DFT results

We ran PBEsol on Ta substituting for Mo in NbMo2Pt (space group P42/mmc) (1 in 16) and found that its DOS within ~0.4 eV of E<sub>F</sub> is 1.077 states/eV per atom. We ran BLYP on a neutral N interstitial in La2NTe (space group Cccm) (32-atom cell) and found that its DOS within ~0.4 eV of E<sub>F</sub> is 0.436 states/eV per atom. We ran r²SCAN on the Cu<sub>Au</sub>[0] defect in tetragonal Pd<sub>5</sub>Au<sub>2</sub>Cu (space group I4/mmm, #139) (32-atom supercell) and found that its DOS within ~0.4 eV of E<sub>F</sub> is 0.946 states/eV per atom. When tetragonal SrAgSn<sub>6</sub> (space group P4/mmm, #123) is calculated with r²SCAN, the DOS within ~0.4 eV of E<sub>F</sub> is 0.396 states/eV per atom.